Computed values

## clean platinum (111) surface, ordered monolayer of the alcohol C10H5F17O (R-OH → RO* + ½ H2, R = 1H,1H,2H,2H-perfluorodecyl), 3.75 molecules/nm², 1 per cell
BEEF-vdW on rev-vdW-DF2 geometries results
remark: not checked against measurements
grafting energy per molecule from the vapour onto the ungrafted surface (favourable when negative): -0.03 eV
bare-surface work function Φ_0: 5.92 eV

## bare (001) surface of the monoclinic polymorph of ZrO2, ordered monolayer of the carboxylic acid C7H6O2 (R-COOH → RCOO* + H*, R = phenyl, H* on a surface anion), 3.73 molecules/nm², 1 per cell
rev-vdW-DF2 results
remark: not checked against measurements; the surface may rebuild to a lower form; includes a rearrangement of the surface
grafting energy per molecule from the vapour onto the ungrafted surface (favourable when negative): -2.55 eV
area-normalized reaction energy with respect to the uncoated substrate and the vapor (negative values favorable): -9.5 eV/nm²

## bare rutile TiO2(110), ordered monolayer of the thiol C7H8S (R-SH → RS* + H*, R = benzyl, H* on a surface anion), 5.23 molecules per nm², 2 per cell
rev-vdW-DF2 results
remark: not checked against measurements; sensitive to the slab's thickness; not every molecule is bonded to the surface; protons moved, so the layer isn't quite the equation's product
grafting energy per molecule from the vapour onto the ungrafted surface (favourable when negative): -0.95 eV
area-normalized reaction energy with respect to the uncoated substrate and the vapor (negative values favorable): -4.9 eV/nm²

## bare tetragonal SrTiO3(001), TiO2-ended, ordered monolayer of the carboxylic acid C9H18O2 (R-COOH → RCOO* + H*, R = octyl, H* on a surface anion), 4.95 molecules/nm², 3 per cell
r2SCAN+rVV10 on rev-vdW-DF2 geometries results
remark: not checked against measurements
grafting energy per molecule from the vapour onto the ungrafted surface (favourable when negative): -2.57 eV

## clean iridium (111) surface, ordered monolayer of the phosphonic acid C6H7O3P (R-PO(OH)2 → RPO3H* + ½ H2, R = phenyl), 5.24 molecules/nm², 2 per cell
optB88-vdW on rev-vdW-DF2 geometries results
remark: not checked against measurements; a thicker slab probably binds a little more strongly
grafting energy per molecule from the vapour onto the ungrafted surface (favourable when negative): -1.75 eV

## pristine (10-10) surface of wurtzite ZnO, ordered monolayer of the carboxylic acid C9H18O2 (R-COOH → RCOO* + H*, R = octyl, H* on a surface anion), 4.47 molecules/nm², 3 per cell
rev-vdW-DF2 results
remark: not checked against measurements
grafting energy per molecule from the vapour onto the ungrafted surface (favourable when negative): -2.54 eV
area-normalized reaction energy with respect to the uncoated substrate and the vapor (negative values favorable): -11.4 eV/nm²

## bare (001) surface of the monoclinic polymorph of HfO2, ordered monolayer of the alcohol C10H5F17O (R-OH → RO* + H*, R = 1H,1H,2H,2H-perfluorodecyl, H* on a surface anion), 2.53 molecules/nm², 2 per cell
BEEF-vdW on rev-vdW-DF2 geometries results
remark: not checked against measurements; the surface may rebuild to a lower form
grafting energy per molecule from the vapour onto the ungrafted surface (favourable when negative): -2.45 eV

## unmodified GaN (10-10) surface, ordered monolayer of the thiol C11H25NS (R-SH → RS* + H*, R = 11-aminoundecyl, H* on a surface anion), 2.43 molecules/nm², 2 per cell
BEEF-vdW on rev-vdW-DF2 geometries results
remark: not checked against measurements
grafting energy per molecule from the vapour onto the ungrafted surface (favourable when negative): -3.20 eV

## clean nickel (111) surface, ordered monolayer of the alcohol C8H18O (R-OH → RO* + ½ H2, R = octyl), 5.5 molecules/nm², 2 per cell
r2SCAN+rVV10 on rev-vdW-DF2 geometries results
remark: not checked against measurements
grafting energy per molecule from the vapour onto the ungrafted surface (favourable when negative): -1.40 eV
bare-surface work function Φ_0: 5.02 eV

## bare MgO(100), ordered monolayer of the alcohol C18H38O (R-OH → RO* + H*, R = octadecyl, H* on a surface anion), 3.25 molecules per nm², 2 per cell
BEEF-vdW on rev-vdW-DF2 geometries results
remark: not checked against measurements; protons moved, so the layer isn't quite the equation's product
grafting energy per molecule from the vapour onto the ungrafted surface (favourable when negative): -1.66 eV

## unmodified TiN (100) surface, ordered monolayer of the phosphonic acid C6H6F9O3P (R-PO(OH)2 → RPO3H* + ½ H2, R = 1H,1H,2H,2H-perfluorohexyl), 2.8 molecules/nm², 1 per cell
rev-vdW-DF2 results
remark: not checked against measurements
grafting energy per molecule from the vapour onto the ungrafted surface (favourable when negative): -3.11 eV
area-normalized reaction energy with respect to the uncoated substrate and the vapor (negative values favorable): -8.7 eV/nm²
bare-surface work function Φ_0: 3.19 eV

## unmodified TiC (100) surface, ordered monolayer of the thiol C8H18S (R-SH → RS* + ½ H2, R = octyl), 3.57 molecules/nm², 1 per cell
optB88-vdW on rev-vdW-DF2 geometries results
remark: not checked against measurements
grafting energy per molecule from the vapour onto the ungrafted surface (favourable when negative): -1.73 eV

## clean niobium (110) surface, ordered monolayer of the amine C8H19N (R-NH2 → RNH2*, R = octyl), 4.34 molecules/nm², 1 per cell
BEEF-vdW on rev-vdW-DF2 geometries results
remark: not checked against measurements
grafting energy per molecule from the vapour onto the ungrafted surface (favourable when negative): -1.24 eV
bare-surface work function Φ_0: 4.68 eV

## clean aluminum (111) surface, ordered monolayer of the thiol C12H26S (R-SH → RS* + ½ H2, R = dodecyl), 4.15 molecules/nm², 2 per cell
optB88-vdW on rev-vdW-DF2 geometries results
remark: not checked against measurements; a thicker slab binds a little more weakly
grafting energy per molecule from the vapour onto the ungrafted surface (favourable when negative): -2.59 eV

## unmodified ZrN (100) surface, ordered monolayer of the amine C8H19N (R-NH2 → RNH2*, R = octyl), 3.82 molecules/nm², 2 per cell
r2SCAN+rVV10 on rev-vdW-DF2 geometries results
remark: not checked against measurements
grafting energy per molecule from the vapour onto the ungrafted surface (favourable when negative): -1.66 eV
bare-surface work function Φ_0: 2.29 eV

## clean tungsten (110) surface, ordered monolayer of C6H6O (R-OH → RO* + ½ H2, R = phenyl), 3.54 molecules/nm², 1 per cell
rev-vdW-DF2 results
remark: not checked against measurements
grafting energy per molecule from the vapour onto the ungrafted surface (favourable when negative): -1.85 eV
area-normalized reaction energy with respect to the uncoated substrate and the vapor (negative values favorable): -6.5 eV/nm²
bare-surface work function Φ_0: 5.06 eV

## bare Ag(111), ordered monolayer of the sulfonic acid C12H26O3S (R-SO3H → RSO3* + ½ H2, R = dodecyl), 3.47 molecules per nm², 1 per cell
BEEF-vdW on rev-vdW-DF2 geometries results
remark: not checked against measurements
grafting energy per molecule from the vapour onto the ungrafted surface (favourable when negative): -1.34 eV
bare-surface work function Φ_0: 4.68 eV

## clean copper (110) surface, ordered monolayer of the phosphonic acid C18H39O3P (R-PO(OH)2 → RPO3H* + ½ H2, R = octadecyl), 4.46 molecules/nm², 2 per cell
r2SCAN+rVV10 on rev-vdW-DF2 geometries results
remark: not checked against measurements; a thicker slab binds a little more weakly
grafting energy per molecule from the vapour onto the ungrafted surface (favourable when negative): -3.87 eV

## bare α-Al2O3(1-102), ordered monolayer of the amine C4H11N (R-NH2 → RNH2*, R = butyl), 2.74 molecules per nm², 2 per cell
rev-vdW-DF2 results
remark: not checked against measurements
grafting energy per molecule from the vapour onto the ungrafted surface (favourable when negative): -2.05 eV
area-normalized reaction energy with respect to the uncoated substrate and the vapor (negative values favorable): -5.6 eV/nm²

## clean ruthenium (0001) surface, ordered monolayer of the carboxylic acid C19H38O2 (R-COOH → RCOO* + ½ H2, R = octadecyl), 4.54 molecules/nm², 2 per cell
rev-vdW-DF2 results
remark: not checked against measurements
grafting energy per molecule from the vapour onto the ungrafted surface (favourable when negative): -2.78 eV
area-normalized reaction energy with respect to the uncoated substrate and the vapor (negative values favorable): -12.6 eV/nm²
bare-surface work function Φ_0: 5.34 eV

## unpassivated (0001) face of hexagonal La2O3, ordered monolayer of the sulfonic acid C18H38O3S (R-SO3H → RSO3* + H*, R = octadecyl, H* on a surface anion), 3.74 molecules/nm², 2 per cell
r2SCAN+rVV10 on rev-vdW-DF2 geometries results
remark: not checked against measurements; includes a rearrangement of the surface
grafting energy per molecule from the vapour onto the ungrafted surface (favourable when negative): -4.30 eV

## H-passivated Ge(111) surface with one H per top-layer Ge, ordered monolayer of the alkene C12H7F17 (Ge-H* + R-CH=CH2 → Ge-CH2CH2R*, R = 1H,1H,2H,2H-perfluorodecyl), 2.41 molecules/nm², 1 per cell
r2SCAN+rVV10 on rev-vdW-DF2 geometries results
remark: not checked against measurements
grafting energy per molecule from the vapour onto the ungrafted surface (favourable when negative): -2.06 eV

## bare rutile GeO2(110), ordered monolayer of the amine C18H39N (R-NH2 → RNH2*, R = octadecyl), 3.74 molecules per nm², 2 per cell
optB88-vdW on rev-vdW-DF2 geometries results
remark: not checked against measurements; sensitive to the slab's thickness
grafting energy per molecule from the vapour onto the ungrafted surface (favourable when negative): -3.61 eV

## rutile SnO2, clean (110) surface, ordered monolayer of the carboxylic acid C7HF5O2 (R-COOH → RCOO* + H*, R = pentafluorophenyl, H* on a surface anion), 2.33 molecules/nm², 1 per cell
rev-vdW-DF2 results
remark: not checked against measurements; sensitive to the slab's thickness
grafting energy per molecule from the vapour onto the ungrafted surface (favourable when negative): -2.76 eV
area-normalized reaction energy with respect to the uncoated substrate and the vapor (negative values favorable): -6.4 eV/nm²

## bare CoSi2(111), ending in a Si-Co-Si trilayer, ordered monolayer of the thiol C18H38S (R-SH → RS* + ½ H2, R = octadecyl), 3.28 molecules/nm², 2 per cell
BEEF-vdW on rev-vdW-DF2 geometries results
remark: not checked against measurements
grafting energy per molecule from the vapour onto the ungrafted surface (favourable when negative): -2.35 eV
bare-surface work function Φ_0: 5.37 eV

## unmodified NiAl (110) surface, ordered monolayer of the sulfonic acid C12H26O3S (R-SO3H → RSO3* + ½ H2, R = dodecyl), 3.46 molecules/nm², 2 per cell
rev-vdW-DF2 results
remark: not checked against measurements
grafting energy per molecule from the vapour onto the ungrafted surface (favourable when negative): -2.76 eV
area-normalized reaction energy with respect to the uncoated substrate and the vapor (negative values favorable): -9.6 eV/nm²
bare-surface work function Φ_0: 4.92 eV

## unmodified RuAl (110) surface, ordered monolayer of the phosphonic acid C6H7O3P (R-PO(OH)2 → RPO3H* + ½ H2, R = phenyl), 3.99 molecules/nm², 2 per cell
r2SCAN+rVV10 on rev-vdW-DF2 geometries results
remark: not checked against measurements; r2SCAN+rVV10's magnetism here may be an artefact
grafting energy per molecule from the vapour onto the ungrafted surface (favourable when negative): -2.42 eV
bare-surface work function Φ_0: 4.81 eV

## clean tantalum (110) surface, ordered monolayer of the carboxylic acid C3H6O2 (R-COOH → RCOO* + ½ H2, R = ethyl), 3.72 molecules/nm², 2 per cell
BEEF-vdW on rev-vdW-DF2 geometries results
remark: not checked against measurements; a carboxylate has bent over, and binds through its carbon too
grafting energy per molecule from the vapour onto the ungrafted surface (favourable when negative): -3.03 eV

## diamond(111) with each outermost C atom bearing one H, ordered monolayer of the alkyne C12H5F17 (C-H* + R-C≡CH → C-CH=CHR*, R = 1H,1H,2H,2H-perfluorodecyl), 3.65 molecules/nm², 2 per cell
r2SCAN+rVV10 on rev-vdW-DF2 geometries results
remark: not checked against measurements
grafting energy per molecule from the vapour onto the ungrafted surface (favourable when negative): -2.11 eV